Computed values

crystal & system & functional & remark & result \\
\hline
isolated neutral Li–Br diatomic system & classical trajectories on the repulsive branch of the lowest potential curve found, at the stated c.m. energy & scalar-relativistic r2SCAN & not checked against measurements & cross section for momentum transfer at an energy of 100 eV 1.88 Å²; cross section for momentum transfer at an energy of 300 eV 0.939 Å²; cross section for momentum transfer at an energy of 1000 eV 0.376 Å²; cross section for momentum transfer at an energy of 3000 eV 0.138 Å² \\
isolated neutral H–Rb diatomic system & putative electronic ground state & scalar-relativistic r2SCAN & - & highest occupied orbital eigenvalue εH at 0.05 Å -3.55 eV; highest occupied orbital eigenvalue εH at 0.07 Å -3.55 eV; highest occupied orbital eigenvalue εH at 0.1 Å -3.54 eV; highest occupied orbital eigenvalue εH at 0.125 Å -3.53 eV; highest occupied orbital eigenvalue εH at 0.15 Å -3.51 eV; highest occupied orbital eigenvalue εH at 0.2 Å -3.51 eV \\
baddeleyite-type HfO₂ & H-Al pair (Hᵢ–Al_Hf), charge -1, spin 1/2, about C1 symmetry, nucleus: Al with 6 O at 1.87 to 2.13 Å, part of the defect, 4.24 Å from the atom with the most spin & PBEsol on HSE06 geometries & this charge is never the stable one & ²⁷Al CQ 5.83 MHz; Voronoi atomic spin population ρ 0.000 electrons \\
dissociation of adsorbed CH₄ into CH₃* and H* on Al-terminated Al₃Ti(110) & - & harmonic transition-state theory on r2SCAN+rVV10//rev-vdW-DF2 & the same calculation in rev-vdW-DF2 missed its lab check on barriers & log10(kf/s⁻¹) at 200 °C -5.5; log10(kf/s⁻¹) at 300 °C -2.7; log10(kf/s⁻¹) at 400 °C -0.7; log10 of the backward rate constant in site⁻¹ s⁻¹ at 300 °C and unit coverages 2.9; log10 of the reaction probability per incident gas molecule at 300 °C -14.2 \\